polar o-phase (Pca21) HfO2 (001) film with 6 layers of metal ions and vacuum on both sides, bulk P ∥ c, 1 H2O/face taken up in a 26 Å² cell, P+ and P− faces as cut by one-shot HSE06 on r²SCAN+rVV10 orbitals and geometries (remark: not checked against measurements; the film left that phase as it relaxed, and what it became depends on the search; sensitive to the arrangement of H; the k-mesh can miss a band edge) → ionization potential of the positively poled surface 7.57 eV, ionisation potential at the negatively polarised face 7.57 eV, P+ surface electron affinity 1.76 eV, electron affinity of the negative polar surface 1.76 eV, calculated energy gap (counting any surface states) 5.80 eV
substrate-free (001) film of beta-Ga2O3 (C2/m) made up of 6 cationic layers, orientation referred to a 12.2 Å × 3.0 Å × 5.8 Å cell, 2×1 periodic cell, after adsorption of 5 H2O per 37 Å² on each face by one-shot HSE06 on r²SCAN+rVV10 orbitals and geometries (remark: not checked against measurements; some molecules are loosely bound and turn easily; sensitive to the arrangement of H; the k-mesh can miss a band edge) → energy from the valence band maximum to the vacuum level (average of both surfaces) 9.10 eV, mean of the top- and bottom-surface EAs 4.67 eV, calculated energy gap (counting any surface states) 4.43 eV
a free-standing (100) film of 16 cation layers cut from tetragonal (P42/nmc) Hf0.5Zr0.5O2, indexed on a 3.6 × 3.6 × 5.2 Å cell, Hf and Zr in alternate planes, bare by one-shot HSE06 on r²SCAN+rVV10 orbitals and geometries (remark: this method missed its lab check; the k-mesh can miss a band edge) → ionisation potential from the bulk valence band maximum averaged over the two faces 6.90 eV
a free-standing (110) film of 4 cation layers cut from non-polar orthorhombic (Pbcn) ZrO2, indexed on a 5.0 × 5.6 × 5.2 Å cell, bare by one-shot HSE06 on r²SCAN+rVV10 orbitals and geometries (remark: this method missed its lab check; the Pbcn crystal isn't quite a minimum; it may have no barrier to the lower form; only metastable; the k-mesh can miss a band edge) → ionisation potential from the bulk valence band maximum averaged over the two faces 7.36 eV